Computed values

With DFT-PBEsol, we obtain for monoclinic ordered In0.5Ga0.5N in Cm (+5.4% shear strain between [100] and [010]) an electron band mass of 0.06 m0. Calculations on an ultrathin sheet of ordered GeSe0.5Te0.5 (+2% uniaxial strain in its plane, at right angles to a shortest lattice vector, other dimensions held) with DFT (LDA) (remark: doubtful) yield an electron band mass of 0.61 m0.